InGaS2 (P63mc, no. 186) by rVV10 → electron effective mass m* 0.12 m₀